First-principles data

With r2SCAN+rVV10, we obtain for BaSrIrCu (R3m) an imaginary dielectric function ε2 (interband only) at 3 eV of 9.3 and an imaginary dielectric function ε2 (interband only) at 5 eV of 3.3.
Calculations on MgGa₂Ge₂ (P3̄m1) with r2SCAN yield an imaginary dielectric function ε2 (interband only) at 3 eV of 26 and an imaginary dielectric function ε2 (interband only) at 5 eV of 7.1.
Calculations on CaPdGa₂Al₄ (P4/mmm) with r2SCAN yield an imaginary dielectric function ε2 (interband only) at 3 eV of 22 and an imaginary dielectric function ε2 (interband only) at 5 eV of 5.5.
Calculations on MgPt₂Si (Cmcm) with r2SCAN yield an imaginary dielectric function ε2 (interband only) at 0.5 eV of 36, an imaginary dielectric function ε2 (interband only) at 0.75 eV of 31, an imaginary dielectric function ε2 (interband only) at 1 eV of 21, an imaginary dielectric function ε2 (interband only) at 1.25 eV of 21, an imaginary dielectric function ε2 (interband only) at 1.5 eV of 20 and an imaginary dielectric function ε2 (interband only) at 2 eV of 14.
Calculations on Er2Mg3Ru (P4/mmm) with r2SCAN yield an imaginary dielectric function ε2 (interband only) at 0.5 eV of 33, an imaginary dielectric function ε2 (interband only) at 0.75 eV of 27, an imaginary dielectric function ε2 (interband only) at 1 eV of 38, an imaginary dielectric function ε2 (interband only) at 1.25 eV of 36, an imaginary dielectric function ε2 (interband only) at 1.5 eV of 38 and an imaginary dielectric function ε2 (interband only) at 2 eV of 21.
With r2SCAN, we obtain for La2Au6Ga (P-3m1) an imaginary dielectric function ε2 (interband only) at 3 eV of 5.4 and an imaginary dielectric function ε2 (interband only) at 5 eV of 7.6.
With r2SCAN, we obtain for WAl₁₂ (Im3̄) an imaginary dielectric function ε2 (interband only) at 0.5 eV of 82, an imaginary dielectric function ε2 (interband only) at 0.75 eV of 68, an imaginary dielectric function ε2 (interband only) at 1 eV of 95, an imaginary dielectric function ε2 (interband only) at 1.25 eV of 62, an imaginary dielectric function ε2 (interband only) at 1.5 eV of 56 and an imaginary dielectric function ε2 (interband only) at 2 eV of 45.
Calculations on AgCuAs₂Se₄ (Fmm2) with r2SCAN+rVV10 yield an imaginary dielectric function ε2 (interband only) at 0.5 eV of 114, an imaginary dielectric function ε2 (interband only) at 0.75 eV of 84, an imaginary dielectric function ε2 (interband only) at 1 eV of 54, an imaginary dielectric function ε2 (interband only) at 1.25 eV of 31, an imaginary dielectric function ε2 (interband only) at 1.5 eV of 21 and an imaginary dielectric function ε2 (interband only) at 2 eV of 13.